Simulation summary

Within HSE06, the (100) surface of Ba₄Si₂Te₅Se₃ (P1) (terminated by half a plane of Se over Ba₂SiTe₂, from the bulk band edges) is found to have an E_vac − E_CBM of 3.39 eV.

Within r²SCAN+rVV10, the (11-20) surface of Mg5Te4Se (P3m1) (ending in Mg5Te4Se over Mg5Te4Se, from the bulk band edges) is found to have an E_vac − E_CBM of 3.56 eV.

The (001) surface of GaNbO4 (C2/m) (ending in 2 O over Ga, from the bulk band edges) was studied in r2SCAN, where its E_vac − E_CBM equals 3.45 eV.

Within r2SCAN, the (111) surface of thiospinel FeRh₂S₄ (terminated by Fe over 3 S, from the bulk band edges) is found to have an E_vac − E_CBM of 5.84 eV.

The (210) surface of YCrWO₆ (Pna2₁) (terminated by O (out of 7 O) over 3 O, O, YW, Cr, CrW, 6 O (out of 7 O) and O, from the bulk band edges) was studied in r²SCAN+U, where its E_vac − E_CBM equals 3.67 eV.

Within HSE06, the (101) surface of Na(H₃PO₄)(HSO₄) (P2₁) (terminated by Na over H, from the bulk band edges) is found to have an E_vac − E_CBM of 1.03 eV.

Within r2SCAN, the (110) surface of CaMg3SiN4 (I41/a) (ending in N over Ca, Ca and N, from the bulk band edges) is found to have an E_vac − E_CBM of 0.97 eV.

Within HSE06, the (100) surface of cadmium diarsenide (I4₁22) (terminated by 2 As over As, from the bulk band edges) is found to have an E_vac − E_CBM of 4.59 eV.

Within r²SCAN+rVV10, the (100) surface of dirubidium tetrathiomolybdate (Pnma) (terminated by S over Rb, from the bulk band edges) is found to have an E_vac − E_CBM of 3.56 eV.

The (110) surface of BiRuO₄ (C2/c) (terminated by O over Bi, from the bulk band edges) was studied in HSE06, where its E_vac − E_CBM equals 5.15 eV.

Within HSE06, the (010) surface of NiC₆N₂H₄Br₂ (Pmc2₁) (terminated by H (out of HBr) over C (out of 3 C), H, H, 2 C (out of 3 C), Br (out of HBr) and CN, from the bulk band edges) is found to have an E_vac − E_CBM of 2.39 eV.

Within r²SCAN+rVV10, the (0001) surface of W₃Se₂S₄ (P3m1) (terminated by S over W, S and Se, from the bulk band edges) is found to have an E_vac − E_CBM of 4.27 eV.

Within r²SCAN+rVV10, the (011̄8) surface of CdZnTe₂ (R3m) (terminated by Te over CdZnTe, from the bulk band edges) is found to have an E_vac − E_CBM of 4.19 eV.

Within r2SCAN, the (031) surface of AuV₂S₄ (Imm2) (terminated by S over Au, S and V, from the bulk band edges) is found to have an E_vac − E_CBM of 5.38 eV.

The (001) surface of Ag₂In₂SeS₃ (C2) (terminated by S over In, from the bulk band edges) was studied in HSE06, where its E_vac − E_CBM equals 5.04 eV.

The (001) surface of Sn5O2(PO4)2 (P-1) (ending in O over O and P, from the bulk band edges) was studied in HSE06, where its E_vac − E_CBM equals 2.57 eV.